Computed values

The reaction Si-N + HF → Si-F + H-N of one molecule with one Si-N bond in hydrogenated amorphous silicon carbonitride (SiCN:H) with 39% H (modelled as Si36N22C28H54) (at one 1.77 Å bond picked as typical, with the attacked Si bonded to 1 N and 3 C, and the leaving N to 3 Si at angles of 113° and 119° to the bond, in the product) was studied in r²SCAN+rVV10 (remark: the glass is a bond-switching model), where its Bader charge of the attacked Si equals 2.89 e, its Bader charge of the leaving N equals -2.01 e, its Bader charge of the molecule's F equals -0.87 e and its Bader charge of the transferred H equals 0.47 e.